DFT results

lone Al atom adsorbed on W(110) with both in-plane lattice constants expanded by 3% by r²SCAN+rVV10 -> nearest-neighbour distance to W at the saddle point for the most facile hop 2.55 Å, adatom z coordinate at the saddle point of the easiest hop, with the clean surface's topmost atom at z = 0 2.03 Å, Bader charge at the transition state of the lowest-barrier hop 0.73 e, magnitude of the adatom's Hirshfeld magnetic moment (spin only) at the easiest hop's transition state 0.00 μB